First-principles data

Ta3N5 (space group Cmcm), Mn_Ta center, 8f position, CN = 6 (N), average neighbour distance 2.09 Å
functional: DD-RSH-CAM
remark: a lower state may be missing; a further charge may be stable; this method missed its lab check
minimum stable charge state: -2 e

2H-MoTe2, Ba_Mo center
functional: r2SCAN+rVV10 with HSE06 band edges
remark: a further charge may be stable
minimum stable charge state: -2 e